Calculated properties

Calculations on Ta replacing Sc (site 2 of 3) in Zn4Sc3La [P4/mmm, tetragonal] (1 in 12) with DFT-PBEsol yield a near-Fermi-level density of states (DOS, window half-width ≈ 0.4 eV) of 0.909 states/eV per atom.
With hybrid DFT (HSE06), we obtain for the (100) surface of YPd2Ga [Pnma] (3.6 Å film) a work function of 4.15 eV.
Calculations on the (100) facet of Pt7Hf [I4/mmm, tetragonal] (7.9 Å film) with DFT (r2SCAN) yield a surface formation energy of 2.18 J/m2.
Calculations on AgCuNaPS4 [I-4, tetragonal] with BEEF-vdW yield a formation energy from the elements of -0.51 eV/atom.
Calculations on a neutral Al vacancy in TiAlN2 [I-42d] (32-atom cell) with rMS-RPBEl yield a near-Fermi-level density of states (DOS, window half-width ≈ 0.4 eV) of 0.398 states/eV per atom.
With DFT (r2SCAN), we obtain for Ge replacing In (next to 6 Pd) in In2Pd3PtY2 [P3m1, trigonal] (1 in 8) a near-Fermi-level density of states (DOS, window half-width ≈ 0.4 eV) of 0.518 states/eV per atom.
Calculations on the (100) facet of Al8Cu [I4/mmm, tetragonal] (8.4 Å film) with rev-vdW-DF2 yield a near-Fermi-level density of states (DOS, window half-width ≈ 0.2 eV) of 0.349 states/eV per atom.
Calculations on Au replacing Pd (site 2 of 2) in Sn2Ag3NiPd2 [Pm, monoclinic] (1 in 8) with DFT (r2SCAN) yield a ΔE_sub of 0.54 eV.
With optB88-vdW, we obtain for Pt replacing Ag in AgRuY2C [P4/mmm, tetragonal] (1 in 6) (remark: doubtful: it includes the strain energy of another functional's geometry) a ΔE_sub of -1.32 eV.
Calculations on Zr4PtSi [P4/mcc] with DFT (r2SCAN) yield a near-Fermi-level density of states (DOS, window half-width ≈ 0.4 eV) of 0.919 states/eV per atom.
Calculations on the (0001) facet of hexagonal LaH3O3 [P6_3/m, hexagonal] (7.6 Å film) with MS1 yield a surface formation energy of 0.51 J/m2.
With hybrid DFT (HSE06), we obtain for Al3ZrHfSc [Imm2, orthorhombic] (remark: doubtful: it includes the strain energy of another functional's geometry) a formation energy from the elements of -0.45 eV/atom.